1. Zr migration along the Σ5 (310)[001] symmetric tilt grain boundary in fcc Cu: DFT (r2SCAN) (remark: this method missed its lab check) segregation energy relative to the most stable site in bulk Cu (negative = favourable) -1.71 eV
2. amorphous In-Ga-Zn-O (In:Ga:Zn = 1:3:6), Ga atom (bonded to 3 O; to 4 O without the defect; 1.26 Å from the defect) at an O vacancy with one H 4.0 Å away (charge -1; as H on metal; the missing O was bonded to 2 Ga and 2 Zn; the metals nearest to the vacant site are Ga at 1.3 Å, Zn at 1.8 Å, Zn at 2.0 Å, Zn at 3.1 Å and Ga at 3.6 Å): LAK on r²SCAN geometries (remark: such values missed their lab check; a learned potential made the glass; metals trap two of the electrons, and in HSE06 such forms are almost never as stable as charge +1; includes a lasting rearrangement of the glass) ⁷¹Ga quadrupolar coupling constant C_Q -32.1 MHz
3. tetragonal (P42/nmc) HfO2 with Ho on 12.5% of the cation sites and compensating vacancies on 3.12% of the O sites, stress-free, one quasi-random Hf28Ho4O62 cell: r²SCAN+rVV10 (remark: the tetragonal cell is distorted, and is tetragonal only on average) Q_Bader(Ho), mean 2.23 e, Q_Bader(Hf), mean 2.73 e, Q_Bader(O), mean -1.38 e
4. amorphous In-Ga oxide (In:Ga = 1:5), O atom (bonded to 3 Ga; 2.81 Å from the defect) at an O vacancy with one H 2.8 Å away (charge -1; as H on metal; the missing O was bonded to 3 Ga; the metals nearest to the vacant site are Ga at 1.5 Å, Ga at 1.7 Å, Ga at 2.2 Å, Ga at 3.2 Å and Ga at 3.3 Å): HSE06 on r²SCAN geometries (remark: such values missed their lab check; a learned potential made the glass; metals trap two of the electrons, and in HSE06 such forms are almost never as stable as charge +1) ¹⁷O C_Q -3.28 MHz
5. Ge(100)-(2×1):SH,H with one SH and one H per dimer and the SH groups aligned along one side of the row, reaction S-H* + ZnEt2 → S-ZnEt* + C2H6 (first ligand exchange), cell cross-section 1.28 nm² parallel to the surface: transition-state theory on r²SCAN+rVV10 (remark: this method missed its lab check on barriers) base-10 logarithm of the rate constant (s⁻¹) at 100 °C, with the adsorbed state as the initial state 6.3, base-10 logarithm of the rate constant (s⁻¹) at 200 °C, with the adsorbed state as the initial state 7.6, base-10 logarithm of the rate constant (s⁻¹) at 300 °C, with the adsorbed state as the initial state 8.4, base-10 logarithm of the rate constant (s⁻¹) at 400 °C, with the adsorbed state as the initial state 9.0
6. interstitial F in amorphous In-Ga oxide (In:Ga = 1:1), mean over sites: hybrid DFT (HSE06) (remark: a learned potential made the glass; not checked against measurements; a lower hop is often missed; one hop doesn't show how mobile it is) minimum hopping barrier E_b of F in charge state -1 1.00 eV
7. Ti(CH3)Cp2 adsorbed on Si-terminated TiSi(210) (axes b < c < a): rev-vdW-DF2 net adsorbate charge (Bader partitioning of the electron density) 0.10 e, adsorption-induced work function shift Δφ for a surface area of 1.95 nm² per adsorbate -0.78 eV, highest adsorbate normal-mode frequency (harmonic approximation) 3158 cm⁻¹
8. amorphous In-Ga-Zn-O (In:Ga:Zn = 4:2:3), In atom (bonded to 5 O; 3.83 Å from the defect) at interstitial H (charge -1; as a hydroxyl; nearest metals Zn at 2.4 Å, In at 2.7 Å, In at 2.8 Å, In at 2.8 Å and Ga at 3.4 Å): DFT (r2SCAN) (remark: such values missed their lab check, which had only other elements; a learned potential made the glass; it may ionize in a larger cell; metals trap two of the electrons, and in HSE06 such forms are almost never as stable as charge +1; includes a lasting rearrangement of the glass) C_Q (e²qQ/h) of ¹¹⁵In 170 MHz, quadrupole asymmetry parameter η 0.87
9. excess nitrogen atom in a-Ru37Ta37N26, in one cell, at the highest saddle of the easiest endless path, with nearby atoms Ta 1.93, Ru 1.98, Ta 2.12 Å away: DFT (r2SCAN) (remark: a learned potential made the glass) Bader effective charge of N -1.29 e, estimated nitrogen partial volume v_N 9.6 Å3, Δr_max over all host atoms (found for N) 0.63 Å
10. hydroxylated monoclinic HfO2(001) surface bearing 7.6 bridging OH per nm², reaction O-Zr(C5H5)(NMe2)2* + H2O → O-Zr(C5H5)(NMe2)(OH)* + HNMe2 (co-reactant's ligand exchange; following O-H* + ZrCp(NMe2)3 → O-Zr(C5H5)(NMe2)2* + HNMe2; the grafted Zr is bonded to two O and one OH of the surface), calculated in a cell of 1.06 square nanometers: transition-state theory on HSE06-D3(BJ)//r²SCAN+rVV10 (remark: r2SCAN+rVV10 missed its lab check on barriers; a higher saddle may lie on the way; the barrier may be largely the molecule's release from another site) log10(r/s⁻¹) per free site from the gas at 1 Torr and 100 °C 1.8, log10(r/s⁻¹) per free site from the gas at 1 Torr and 200 °C 1.9, log10(r/s⁻¹) per free site from the gas at 1 Torr and 300 °C 1.9, log10(r/s⁻¹) per free site from the gas at 1 Torr and 400 °C 2.0, log_10 k(100 °C) for barrier crossing by the adsorbed reactant (k in s⁻¹) 2.2, log_10 k(200 °C) for barrier crossing by the adsorbed reactant (k in s⁻¹) 4.5
11. bare rutile TiO2(110), ordered monolayer of the thiol C11H22S (R-SH → RS* + H*, R = undec-10-enyl, H* on a surface anion), 3.49 molecules per nm², 2 per cell: rev-vdW-DF2 (remark: this kind of calculation missed its lab check; sensitive to the slab's thickness; such tilts were far too large; protons moved, so the layer isn't quite the equation's product) average angle between the molecular tails and the surface normal 49 deg
12. aluminum arsenide AlAs (F-43m, cubic), under uniaxial strain perpendicular to (100), in-plane lattice parameters fixed: DFT (r2SCAN) bond distance r_Al–As (bond with the largest elongation, ε_tensile = 15%) 2.586 Å, bond distance r_Al–As (bond with the largest elongation, ε_tensile = 18%) 2.613 Å, bond distance r_Al–As (bond with the largest elongation, ε_tensile = 21%) 2.641 Å, bond distance r_Al–As (bond with the largest elongation, ε_tensile = 24%) 2.669 Å, bond distance r_Al–As (bond with the largest elongation, ε_tensile = 27%) 2.697 Å, bond distance r_Al–As (bond with the largest elongation, ε_tensile = 30%) 2.725 Å